Formula  System  Functional  Remark  ΔE_B(Ga 2p) relative to the same atom in the defect-free system [eV]  Ga 2p core-level shift in the initial-state approximation, with respect to the same atom in the absence of the defect [eV]
GaN with SiO2 films on its polar faces  Ga atom (bonded to 2 N at 1.86 to 1.88 Å and 1 O at 1.91 Å; 1.8 Å from the defect's centre; 1.0 Å into the GaN from the interface at the Ga face (0001) of GaN) at an N vacancy (charge +3; 1.3 Å into the GaN from the interface at the Ga face (0001) of GaN) in a stack  PBEsol ΔSCF on HSE06 geometries  atoms' shifts narrowly missed their lab check; one small model of the interface; includes a wider rearrangement of the stack; atoms move off their sites; a final state kept from drawing electrons into an empty level; not converged with the cell's size  1.66  1.78